Calculated properties

We ran GGA-PBEsol on a (100)-oriented ThCr2Si2-type As2BaPd2 surface (6.7 Å film) and found that its avg. NN distance rNN is 2.642 Å, its slab thickness between the outermost nuclei is 4.606 Å and its minimum atomic pair distance r_min is 2.446 Å. When a 2D slab of β-GaSe (space group No. 194) (1 layer) is calculated with PBE+D3(BJ), the avg. NN distance rNN is 2.462 Å, the height difference Δz between the highest and lowest atoms is 4.811 Å and the a-axis length is 3.772 Å. When a (001)-oriented orthorhombic Ge4Si2Ta3 surface (space group No. 21) (13.3 Å film) is calculated with GGA-PBEsol, the avg. NN distance rNN is 2.613 Å, the slab thickness between the outermost nuclei is 11.45 Å and the minimum atomic pair distance r_min is 2.520 Å. We ran GGA-PBEsol on a (110)-oriented tetragonal HfN3NbTi surface (space group No. 107) (4.4 Å film) and found that its avg. NN distance rNN is 2.108 Å, its slab thickness between the outermost nuclei is 2.440 Å and its minimum atomic pair distance r_min is 2.091 Å. When a (11-20)-oriented rhombohedral GaInO4Zn surface (space group No. 160) (6.6 Å film) is calculated with r²SCAN, the avg. NN distance rNN is 1.932 Å, the slab thickness between the outermost nuclei is 5.197 Å and the minimum atomic pair distance r_min is 1.842 Å. We ran GGA-PBE on a (001)-oriented C49-Si2Ti surface (5.4 Å film) and found that its avg. NN distance rNN is 2.495 Å, its slab thickness between the outermost nuclei is 3.791 Å and its minimum atomic pair distance r_min is 2.380 Å. We ran GGA-PBE on the (11-20) surface of YAl3N4 (space group P3m1) (4.9 Å film) and found that its avg. NN distance rNN is 1.898 Å, its slab thickness between the outermost nuclei is 3.937 Å and its minimum atomic pair distance r_min is 1.815 Å. When a (111) thin film of Mg3Sc (about 8 Å thick, with Al for the outermost Mg) is calculated with GGA-PBEsol, the avg. NN distance rNN is 3.003 Å, the height difference Δz between the highest and lowest atoms is 5.018 Å and the shortest interatomic distance between a substituted site and the remainder of the film is 2.976 Å. When a (010)-oriented monoclinic Ge5S2Te3 surface (space group No. 8) (8.0 Å film) is calculated with GGA-PBEsol, the avg. NN distance rNN is 2.578 Å, the slab thickness between the outermost nuclei is 6.480 Å and the minimum atomic pair distance r_min is 2.424 Å. When a (110)-oriented tetragonal Cr2N2NbW surface (space group No. 99) (4.2 Å film) is calculated with GGA-PBE (remark: doubtful), the avg. NN distance rNN is 2.048 Å, the slab thickness between the outermost nuclei is 2.373 Å and the minimum atomic pair distance r_min is 1.987 Å. When a (11-20)-oriented trigonal Cd2MgO3 surface (space group No. 156) (5.2 Å film) is calculated with GGA-PBE, the avg. NN distance rNN is 2.022 Å, the slab thickness between the outermost nuclei is 3.708 Å and the minimum atomic pair distance r_min is 1.890 Å. When a 2D slab of triclinic Br2NbSe2 (space group No. 2) (2 layers) is calculated with PBE+D3(BJ), the avg. NN distance rNN is 2.543 Å, the height difference Δz between the highest and lowest atoms is 10.99 Å and the average layer spacing d_avg is 6.617 Å. We ran GGA-PBEsol on a (111)-oriented L12 AuCu3 surface (6.4 Å film) and found that its avg. NN distance rNN is 2.575 Å, its slab thickness between the outermost nuclei is 4.362 Å and its minimum atomic pair distance r_min is 2.550 Å. When a (10-10)-oriented NiAs-type CrTe surface (space group No. 194) (7.2 Å film) is calculated with GGA-PBE, the avg. NN distance rNN is 2.816 Å, the slab thickness between the outermost nuclei is 5.942 Å and the minimum atomic pair distance r_min is 2.813 Å. We ran GGA-PBEsol on a (001)-oriented tetragonal BrKO4 surface (space group No. 88) (6.5 Å film) and found that its avg. NN distance rNN is 1.843 Å and its slab thickness between the outermost nuclei is 5.168 Å. When a (0001)-oriented ilmenite-type MnNiO3 surface (space group No. 148) (4.6 Å film) is calculated with GGA-PBE (remark: not the ground state), the avg. NN distance rNN is 1.851 Å, the slab thickness between the outermost nuclei is 2.986 Å and the minimum atomic pair distance r_min is 1.836 Å. We ran GGA-PBEsol on a (100)-oriented orthorhombic As2CoFe surface (space group No. 31) (8.5 Å film) (remark: doubtful) and found that its avg. NN distance rNN is 2.265 Å, its slab thickness between the outermost nuclei is 6.936 Å and its minimum atomic pair distance r_min is 2.227 Å. When the (010) surface of IrNiSi2 (space group Pmc21) (6.0 Å film) is calculated with GGA-PBE, the avg. NN distance rNN is 2.300 Å, the slab thickness between the outermost nuclei is 4.850 Å and the minimum atomic pair distance r_min is 2.298 Å. We ran GGA-PBE on the (11-20) surface of TaWMo (space group P3m1) (4.5 Å film) and found that its avg. NN distance rNN is 2.593 Å, its slab thickness between the outermost nuclei is 2.319 Å and its minimum atomic pair distance r_min is 2.558 Å. When a (11-20)-oriented trigonal BeS3SeZn3 surface (space group No. 156) (7.5 Å film) is calculated with GGA-PBEsol, the avg. NN distance rNN is 2.208 Å, the slab thickness between the outermost nuclei is 6.343 Å and the minimum atomic pair distance r_min is 2.039 Å. We ran r²SCAN on a (010)-oriented orthorhombic O4SiSn surface (space group No. 18) (7.4 Å film) and found that its avg. NN distance rNN is 1.743 Å, its slab thickness between the outermost nuclei is 6.854 Å and its minimum atomic pair distance r_min is 1.626 Å. We ran GGA-PBEsol on a (100)-oriented tetragonal Pt2Si surface (9.8 Å film) and found that its avg. NN distance rNN is 2.437 Å, its slab thickness between the outermost nuclei is 7.991 Å and its minimum atomic pair distance r_min is 2.405 Å. When a (010)-oriented orthorhombic CKNS surface (16.4 Å film) is calculated with r²SCAN, the avg. NN distance rNN is 1.720 Å, the slab thickness between the outermost nuclei is 15.41 Å and the minimum atomic pair distance r_min is 1.175 Å. When a (110)-oriented orthorhombic CoCuIrNi surface (space group No. 25) (8.5 Å film) is calculated with GGA-PBE, the avg. NN distance rNN is 2.519 Å, the slab thickness between the outermost nuclei is 6.551 Å and the minimum atomic pair distance r_min is 2.497 Å. We ran GGA-PBEsol on the (001) surface of CoB (space group Pnma) (3.9 Å film) and found that its avg. NN distance rNN is 1.861 Å, its slab thickness between the outermost nuclei is 2.669 Å and its minimum atomic pair distance r_min is 1.739 Å. We ran GGA-PBEsol on a (001)-oriented monoclinic Al2Ga2O8Si surface (space group No. 12) (7.5 Å film) and found that its avg. NN distance rNN is 1.795 Å, its slab thickness between the outermost nuclei is 6.761 Å and its minimum atomic pair distance r_min is 1.748 Å. We ran GGA-PBEsol on a (11-20)-oriented trigonal Al2CaSi2 surface (space group No. 164) (8.3 Å film) and found that its avg. NN distance rNN is 2.567 Å, its slab thickness between the outermost nuclei is 6.527 Å and its minimum atomic pair distance r_min is 2.447 Å. We ran GGA-PBE on the (11-20) surface of LiNbS3 (space group R3c) (6.3 Å film) and found that its avg. NN distance rNN is 2.327 Å, its slab thickness between the outermost nuclei is 5.458 Å and its minimum atomic pair distance r_min is 2.204 Å. We ran GGA-PBE on a (001)-oriented orthorhombic Ge2MnNi2 surface (space group No. 63) (9.9 Å film) and found that its avg. NN distance rNN is 2.387 Å, its slab thickness between the outermost nuclei is 7.986 Å and its minimum atomic pair distance r_min is 2.334 Å. We ran GGA-PBEsol on a (100)-oriented tetragonal Ni2Si2Y surface (space group No. 139) (3.9 Å film) and found that its avg. NN distance rNN is 2.337 Å, its slab thickness between the outermost nuclei is 2.366 Å and its minimum atomic pair distance r_min is 2.252 Å. We ran r²SCAN on a (10-10)-oriented OZn surface (5.7 Å film) and found that its avg. NN distance rNN is 1.877 Å, its slab thickness between the outermost nuclei is 3.808 Å and its minimum atomic pair distance r_min is 1.855 Å. When a (100)-oriented orthorhombic AlCuNi surface (space group No. 44) (5.5 Å film) is calculated with GGA-PBE, the avg. NN distance rNN is 2.441 Å, the slab thickness between the outermost nuclei is 4.069 Å and the minimum atomic pair distance r_min is 2.406 Å.